Calculated properties

crystal & symmetry & system & theory & maximum dynamically screened moment of a d shell in the paramagnetic state [μB] & max. instantaneous d moment [μB] \\
\hline
double perovskite La$_2$NiTiO$_6$(010) & - & 8.3 Å thick & PBEsol+DMFT & 1.856 & 1.902 \\
D019 Co3Pt & P63/mmc & neutral B interstitial, 24-atom cell & PBEsol+DMFT & 0.895 & 1.666 \\